orthorhombic AgIr₂PtW₄ [Pmm2, #25] (-1% (001) biaxial strain) was studied in DFT-PBEsol, where its calculated band gap equals 0.00 eV. hexagonal Rh₃W [P6₃/mmc, #194] was studied in DFT-HSE06, where its bulk elastic modulus equals 329 GPa. Within DFT-HSE06, monoclinic CaCoO₈S₂ [C2/m, #12] (parallel (FM) spin order) is found to have a net magnetic moment μ of 0.25 μ_B/atom. C6H6S6 [P21/c] was studied in optPBE-vdW, where its electron effective mass m* equals 1.54 m_e. Within PBEsol+SOC, monoclinic K₂MgSe₃SiTe [Cm, #8] (cell parameters taken from MgTl₂SiTeSe₃) is found to have an electron effective mass m* of 0.46 m_e. TiNbMo6 [P4/mmm] was studied in LAK (remark: doubtful: it includes the strain energy of another functional's geometry), where its ΔEf equals -0.05 eV per atom. Within DFT (LDA), orthorhombic HfS₈VZr₂ [C222, #21] is found to have a net magnetic moment μ of 0.08 μ_B/atom. Within GW (G₀W₀@PBEsol), face-centered cubic Al (at p = 5 GPa) is found to have a density of electronic states g(E) within roughly 0.2 eV on either side of the Fermi level of 0.369 states/eV per atom and a ⟨vF⟩ of 14.57 10⁵ m/s. Ba2YInAg2S2Se4 [C2/m] (+0.75% uniaxial strain along [100]) was studied in DFT-PBEsol, where its electron effective mass m* equals 0.19 m_e. triclinic C₄H₁₂F₄O₂S₂Sn₂ [P1̄, #2] was studied in CHGNet 0.3.0+D3(BJ) (machine-learned potential), where its lowest ω_opt(Γ) (< 0 if imaginary) equals 33.33 cm^-1. Ca2Ni4AgSn3 [P-4m2] was studied in PET-OMat-S (machine-learned potential), where its ΔEf equals -0.32 eV per atom. tetragonal GePd₂ [P4/nmm, #129] was studied in SG4, where its density of electronic states g(E) within roughly 0.2 eV on either side of the Fermi level equals 0.178 states/eV per atom. rhombohedral CoNb₄NiW₂ [R3̄m, #166] (-1% (0001) biaxial strain) was studied in DFT-r2SCAN, where its strain perpendicular to the (0001) plane equals 1.123 %. monoclinic HKSe [Cc, #9] was studied in B3PW91, where its calculated band gap equals 4.16 eV. trigonal AgCu₂Ir₃ [P3m1, #156] was studied in MACE-MPA-0 (machine-learned potential), where its Voigt–Reuss–Hill shear modulus equals 81.50 GPa, its E_VRH equals 216.5 GPa, its stiffness matrix element C11 equals 404.2 GPa, its stiffness matrix element C12 equals 184.2 GPa, its stiffness matrix element C13 equals 111.6 GPa and its stiffness matrix element C33 equals 306.7 GPa. Within DD-PBE0, triclinic Cl₄GaHg [P1̄, #2] is found to have a calculated lowest direct bandgap of 5.250 eV. orthorhombic LaO₄Ta [Pbca, #61] (-2.4% (001) biaxial strain) was studied in r2SCAN+SOC, where its harmonic average of the effective mass of holes over crystal directions equals 1.035 m_e, its elastic strain energy equals 17.29 meV/atom and its average of the two in-plane principal stresses (tension taken as positive) equals -8.327 GPa. O₂V(R) was studied in PET-OMat-S (machine-learned potential) (remark: doubtful: it relaxed to a cell whose proportions differ from the given one's by over 8%), where its highest Gamma-point phonon wavenumber of the calculated cell equals 785.3 cm^-1. orthorhombic Se₈VW₃ [Pmm2, #25] (-0.5% (010) biaxial strain) was studied in rev-vdW-DF2, where its mean atomic volume equals 20.2 Å³ per atom. orthorhombic IrPb [Cmcm, #63] was studied in DFT-HSE06, where its bulk elastic modulus equals 151 GPa. tetragonal Ag₃BiSe₄ [I4̄2m, #121] (+2.4% (001) biaxial strain) was studied in DFT-r2SCAN, where its calculated band gap equals 0.00 eV. Within DFT-PBEsol, tetragonal Cu₄GaY₅ [P4/mmm, #123] (uniaxially strained by -1.2% along [001]) is found to have a density of electronic states g(E) within roughly 0.2 eV on either side of the Fermi level of 0.603 states/eV per atom and a uniaxial stress (tension positive) of -1.246 GPa. YTa4Mn5 [P4/mmm] (on the lattice of YHf4Mn5) was studied in DFT-PBEsol, where its net magnetic moment μ equals 0.14 μ_B/atom. Within SCAN+rVV10, monoclinic Fe₂Ta₃Zr₂ [C2/m, #12] (-2.4% (001) biaxial strain) is found to have a calculated band gap of 0.00 eV.